DFT results

Au₅Ge₃F (P1) by r2SCAN meta-GGA => volume 19 Å³ per atom
In₂CuGe₂N₅ (Cc) by r2SCAN meta-GGA => volume 13 Å³ per atom
FeHfSi₃ (Amm2) by r2SCAN meta-GGA => density 7.24 g/cm³, cohesive energy 5.36 eV/atom, states at Fermi level 0.283 per eV per atom
Mn₄YC₄ (I4/m) by r2SCAN meta-GGA => formation energy -0.1 eV per atom
V₃TaSr₄O₁₂ (Im3̄m) by r2SCAN meta-GGA => theoretical band gap with spin-orbit coupling 0.25 eV
olivine-type CoLiAsO₄ by r²SCAN+U => largest atomic moment 2.61 μB, magnetisation 0.00 T, lead of parallel spins over the best other order -13 meV per magnetic atom
Fe2PdS4 (C2/m) by r²SCAN+rVV10 => volume 16 Å³ per atom
Sn₆Rh₂Ge (C2/m) by r2SCAN meta-GGA => net magnetic moment 0.0 μB per atom
Al₅Mn₂ (P6₃/mmc) by r2SCAN meta-GGA => bulk modulus 103 GPa
ZrBaSe₃ (Pnma) by r2SCAN meta-GGA => shear modulus 30 GPa, Young's modulus 78 GPa
Al₃HfSi (Cmcm), NM calculation by r2SCAN meta-GGA => formation energy -0.2 eV per atom
ZrAl₂MgN₄ (R3̄m) by HSE06 hybrid DFT => theoretical band gap 2.7 eV